Formula & Symmetry & System & Functional & Unit-cell parameter a [Å] & b [Å] & c-axis lattice parameter [Å] & Theoretical density [g/cm³] & Average nearest-neighbor distance ⟨dNN⟩ [Å] & Shortest center-to-vertex distance in the Re coordination polyhedron [Å] \\
\hline
tantalum rhenium telluride Ta4ReTe10 & Cm & +2% equibiaxial strain in (001) & r2SCAN+rVV10 & 20.64 & 3.727 & 10.82 & 8.773 & 2.756 & 2.689 \\